{"compound": "pristine aluminum (111) substrate", "system": "surface Al atom (bonded to 9 Al, and to Co of the adsorbate; 0.1 Å above the adsorbate-free surface's top heavy atom) beside the adsorbed product of the step Co(C5H5)(CO)* → Co(C5H5)* + CO* (earlier: CoCp(CO)2 dissociates at its bond to CO), coverage 0.91 per nm²", "method": "RPBE ΔSCF on r²SCAN+rVV10 geometries", "remark": "its lab check passed, but had no case like this; the product may have lower forms", "Al 2p3/2 binding energy (referenced to the Fermi level, calibrated to one measured line) [eV]": 72.79, "Al 2p3/2 binding energy shift relative to the substrate peak [eV]": 0.15}